Simulation summary

Compound & System & Theory & Remark & Result \\
\hline
4H-SiC & pair made of a substitutional Ga impurity at the Si site and a C antisite on the Si site, 4H polytype, charge -1, Cs symmetry, local vibrational mode: the highest of 4, mostly of atoms other than the defect's C, in a phonon gap & DFT (r2SCAN) & its lab check passed, but had no case like this & harmonic vibrational frequency 706 cm⁻¹ \\
NH$_{2}$/NH-terminated β-Si$_{3}$N$_{4}$(0001) (6.0 NH$_{2}$ nm⁻², 6.0 NH nm⁻²) & band of the scissor of NH2 bonded to Si (one mode per cell) at the reacting site after the step N-HfCl3* + N2H4 → N-HfCl2(NHNH2)* + HCl (earlier: HfCl4 binds at N-H and loses Cl as HCl), 1.5 nm² cell & DFT (PBEsol) & such values missed their lab check in r2SCAN+rVV10; the product may have lower forms & harmonic frequency 1512 cm⁻¹ \\